r²SCAN predicts that the (1 1 0) Fe4ZnGa surface (C2/m, no. 12) (10.5 Å thin film) has a mean distance to the nearest neighbour of 2.427 Å, a distance between the film's outermost nuclei of 9.177 Å and a shortest distance between two atoms of 2.347 Å.

BEEF-vdW predicts that LaCu2Sb2 (Cmme, no. 67) has a density of states within about 0.4 eV of the Fermi level of 0.329 states/eV per atom.

r2SCAN+rVV10 gives the (1 0 0) ZrAl2Si surface (I4/mmm, no. 139) (5.7 Å thin film) a work function of 4.59 eV.

GGA-PBEsol gives the (11-20) SrAuP surface (P-6m2, no. 187) (4.3 Å thin film) an electron affinity of 2.82 eV.

EV93 gives hexagonal perovskite CsVCl3 (remark: not the ground state) a net moment of 0.60 μB per atom.

HSE gives gallium on the silicon site (5-fold site) in Y2NbIr4Si3 (P-4m2, no. 115) (on 1 of 12 sublattice sites) a density of states within about 0.4 eV of the Fermi level of 0.410 states/eV per atom.

GGA-PBEsol gives TiCuAl2 (P1, no. 1) a density of states within about 0.4 eV of the Fermi level of 0.641 states/eV per atom.

GGA-PBEsol gives In8GaSn6 (R-3, no. 148) a density of states within about 0.4 eV of the Fermi level of 0.477 states/eV per atom.

HSE predicts that the (1 1 0) La2AsSe surface (P4/mmm, no. 123) (6.1 Å thin film) (remark: doubtful: it includes the strain energy of another functional's geometry) has a surface energy of 0.60 J/m².

PET-OMat-S (machine-learned potential) gives La2PuB6C3 (R-3m, no. 166) (remark: not the ground state) an elastic constant C44 of 69.54 GPa, a highest zone-centre vibration of the computed cell of 1396 cm⁻¹, an energy of mixing from PuB2C and LaB2C in the R-3m structure of 52.02 meV/atom, a Poisson's ratio (Hill average) of 0.227, a longitudinal speed of sound in a polycrystal of 6.317 km/s and a transverse speed of sound in a polycrystal of 3.752 km/s.

DFT-LDA gives arsenic on the oxygen site (next to 1 Sn) in Ruddlesden-Popper Ba2SnO4 (on 1 of 20 sublattice sites) a net spin moment of the cell of 1 μB and a largest spin moment on one atom of 0.323 μB.

r²SCAN gives the (1 0 0) Sc5SiSe4 surface (I4/m, no. 87) (4.3 Å thin film) a density of states within about 0.2 eV of the Fermi level of 0.527 states/eV per atom.